Y4PtZn2Al in R-3m, (11-20) surface, 12.4 Å film by r2SCAN meta-GGA => surface energy 1.1 J/m²
AgZn₂BO₄ (100) in I4̄2m, 7.1 Å film by DFT (PBEsol) => surface energy 1.5 J/m²
PbSnPo₂ (112̄0) in R3̄m, 6.9 Å film by PET-MAD-S 1.6 (machine-learned potential) => surface energy 0.4 J/m²
Y₃PtZn₂ (101̄0) in P3̄m1, 8.5 Å film by DFT (PBEsol) => surface energy 1.3 J/m²
CaZnIn₄ (110) in Cmcm, 13.0 Å film by SOGGA (remark: doubtful: it includes the strain energy of another functional's geometry) => surface energy 0.7 J/m²
Cs₂HgF₄ (001) in I4/mmm, 14.2 Å film by r2SCAN meta-GGA => surface energy 0.2 J/m²
Sr₂CuCrO₃S (100) in P4/nmm, 5.8 Å film by r2SCAN meta-GGA => surface energy 1.0 J/m²
IrPTe (010) in Pmn2₁, 14.7 Å film by DFT (PBEsol) => surface energy 1.4 J/m²
Ta₃WMo₂ (101) in P4/mmm, 12.1 Å film by HSE06 hybrid DFT (remark: doubtful: it includes the strain energy of another functional's geometry) => surface energy 3.4 J/m²
CdZnTe2 in Pmc21, (110) surface, 11.5 Å film by HSE06 hybrid DFT => surface energy 0.2 J/m²
La₅Ga₄Al (101) in P4/mmm, 10.9 Å film by HSE06 hybrid DFT (remark: doubtful: it includes the strain energy of another functional's geometry) => surface energy 1.2 J/m²
Cd₂Zn₃S₃Se₂ (100) in Imm2, 4.0 Å film by WC (remark: doubtful: it includes the strain energy of another functional's geometry) => surface energy 0.4 J/m²